DFT results

Bi6Se4S2Te3 (space group P-1) was studied in HSE06+D3, where its electron effective mass equals 0.16 m_0.
Within SG4, Cs2Tl3Cl5 (space group C2/m) is found to have an electron effective mass of 0.84 m_0.
A 2D slab of InGa5Se5S (space group Cm) (2-layer slab) was studied in r2SCAN+D3(BJ), where its electron effective mass equals 0.17 m_0.
Cd2V2O7 (cadmium pyrovanadate) (space group C2/m) was studied in PBEsol, where its electron effective mass equals 1.44 m_0.
Within r²SCAN, LiAg2VS3Se (space group Cm) (remark: doubtful) is found to have an electron effective mass of 4.33 m_0.
Within rVV10, ZrSSe (space group P2/m) is found to have an electron effective mass of 0.46 m_0.
ZrSnS4 (space group C2/m) was studied in r2SCAN+rVV10 (remark: doubtful: differences from other cells or methods may come from unequal k-meshes, smearings or other settings), where its electron effective mass equals 0.87 m_0.
A 2D slab of AgNCO (space group P21/m) (2-layer slab) was studied in vdW-DF-C09, where its electron effective mass equals 2.09 m_0.
Within PBEsol, Sc5AgSe6S2 (space group R3m) is found to have an electron effective mass of 0.58 m_0.
Within r2SCAN+D3(BJ), Sc2BiSbTe6 (space group Cm) is found to have an electron effective mass of 0.46 m_0.
Within PBEsol, Cu3CaYS4 (space group P-43m) is found to have an electron effective mass of 0.26 m_0.
Within EV93, Na4La2TcReN8 (space group C2) is found to have an electron effective mass of 0.90 m_0.
Within vdW-DF3-opt2, Al2GeO5 (space group Cmcm) is found to have an electron effective mass of 0.44 m_0.
YScN2 (space group I41/amd) was studied in r²SCAN, where its electron effective mass equals 0.22 m_0.
A 2D slab of ZrF4 (zirconium(IV) fluoride) (space group Ccce) (layer count 1) was studied in r2SCAN+D3(BJ)-ATM, where its electron effective mass equals 2.53 m_0.
Within SOGGA11, Sb6TeO12 (space group R-3) is found to have an electron effective mass of 2.03 m_0.
Within vdW-DF-cx, Ge2SnCl7F (space group Cm) (remark: doubtful) is found to have an electron effective mass of 0.97 m_0.
Ga4Se3S (space group C2/m) was studied in HSE06+D3(BJ) (remark: doubtful), where its electron effective mass equals 0.47 m_0.
MgHgZn2Se3S (space group Cm) was studied in PBEsol, where its electron effective mass equals 0.10 m_0.
Mg2AlGa3S4Se4 (space group P1) was studied in mBJ, where its electron effective mass equals 0.34 m_0.
Within rVV10, a 2D slab of HfPt2S6 (space group R-3) (3-layer slab) is found to have an electron effective mass of 1.06 m_0.
Within HSE06, In2GaAlO6 (space group R-3) is found to have an electron effective mass of 0.27 m_0.
Sr2AuN (space group R-3m) was studied in rev-vdW-DF2, where its electron effective mass equals 0.14 m_0.
Within HSE03, LaBiO2Te (space group I4mm) is found to have an electron effective mass of 0.20 m_0.
Sr6SeTe5 (space group C2/m) was studied in r²SCAN (remark: doubtful), where its electron effective mass equals 0.36 m_0.
Within PBEsol, YRhZn4 (space group F-43m) is found to have an electron effective mass of 0.81 m_0.
Within r²SCAN, CsCaInBr6 (space group P312) is found to have an electron effective mass of 0.81 m_0.
Ge8Se2TeS5 (space group Cm) was studied in HLE16, where its electron effective mass equals 0.37 m_0.
Rb2CaBr4 (space group C2/m) was studied in r2SCAN+rVV10+SOC, where its electron effective mass equals 0.38 m_0.
Within GFN1-xTB (tight binding), Ag4CdHgBr8 (space group Amm2) is found to have an electron effective mass of 0.73 m_0.
Hf2SnGeO8 (space group I-4m2) was studied in HSE06, where its electron effective mass equals 0.45 m_0.
Within rSCAN, ZnAlGaSiAs4 (space group I-4) is found to have an electron effective mass of 0.35 m_0.